DFT results

Task: estimate the revPBE result for PdNi (P-3m1) (-3% isotropic strain within the (0001) plane).
Answer: magnetic moment 0.47 μB/atom

Task: estimate the DFT-PBE result for NiSnNb2O8 (C2/m) (+0.5% biaxial strain in the (001) plane).
Answer: magnetic moment 0.17 μB/atom

Task: estimate the DFT-PBEsol result for Co3PdPt3 (R3).
Answer: magnetic moment 0.98 μB/atom

Task: estimate the vdW-DF-cx result for Na5CoSO2 (P4/mmm) (-1% biaxial strain in the (001) plane).
Answer: magnetic moment 0.22 μB/atom